Computed values

V₅F₁₈ (No. 162) by r2SCAN+U -> cell volume per atom 16 A^3/atom
defect chalcopyrite CdIn₂Te₄ (No. 82) by r2SCAN -> computed lowest direct bandgap 1.35 eV; vs experiment: smallest direct gap 1.25 eV
CuScSiSe₄ (No. 82) by HSE06 -> computed lowest direct bandgap 2.41 eV
Co₃Al₂Si (No. 164) by PBE -> formation energy per atom -0.6 eV per atom